Computed values

Formula  Symmetry  Method  Remark  CBM effective mass [m_e]
Sr2OsO6  P-3  EV93  doubtful  1.12